First-principles data

Within RPBE, the Σ35 (513)[11-2] symmetric tilt grain boundary in bcc W (remark: the same calculation in r2SCAN missed its lab check) is found to have a grain boundary energy of 2.608 J/m².

Within r²SCAN, the Σ27 (115)[1-10] symmetric tilt grain boundary in diamond-cubic Ge (remark: not checked against measurements) is found to have a grain boundary energy of 0.435 J/m² and an excess volume per area of 0.56 Å.

Within r²SCAN, the asymmetric [110] tilt grain boundary in fcc Cu with misorientation angle 34.3° and boundary planes (-6 6 5)/(1 -1 -3) (remark: not checked against measurements; may depend on the cell's size) is found to have a grain boundary energy of 0.79 J/m².

the (210) twin boundary in monoclinic HfO2 was studied in r²SCAN (remark: not checked against measurements; a lower structure may exist), where its grain boundary energy equals 1.608 J/m² and its excess volume per area equals 0.06 Å.

Within RPBE, the asymmetric 52.2° grain boundary (3 -4 0)/(2 -11 10) (Σ75) in bcc Nb (remark: not checked against measurements; may depend on the cell's size) is found to have a grain boundary energy of 0.98 J/m².

the Σ5 (310)[001] symmetric tilt grain boundary in β-Sn was studied in RPBE (remark: the same calculation in r2SCAN missed its lab check; a lower structure may exist; may depend on the cell's size; the boundary is a wide layer), where its grain boundary energy equals 0.192 J/m².

the Σ27 (552)[1-10] symmetric tilt grain boundary in CsCl-type RhAl was studied in r²SCAN (remark: not checked against measurements), where its grain boundary energy equals 1.697 J/m² and its excess volume per area equals 0.44 Å.

the (50-52) twin boundary in WC-type WC was studied in PBEsol (remark: not checked against measurements), where its grain boundary energy equals 3.498 J/m².

the Σ15 (5-12)[11-2] symmetric tilt grain boundary in diamond-cubic Si was studied in r²SCAN (remark: not checked against measurements; may depend on the cell's size), where its grain boundary energy equals 0.812 J/m² and its excess volume per area equals 0.20 Å.

CsCl-type NiAl with a Σ19 (116)[1-10] symmetric tilt grain boundary was studied in RPBE (remark: not checked against measurements), where its grain boundary energy equals 0.944 J/m².

the Sigma 3 (110)/(114)[1-10] asymmetrical tilt GB in MgO with the NaCl structure was studied in HSE06 (remark: not checked against measurements), where its grain boundary energy equals 2.029 J/m².

the Σ35 (513)[11-2] symmetric tilt grain boundary in rock-salt HfN was studied in r²SCAN (remark: not checked against measurements), where its grain boundary energy equals 1.966 J/m² and its excess volume per area equals 0.62 Å.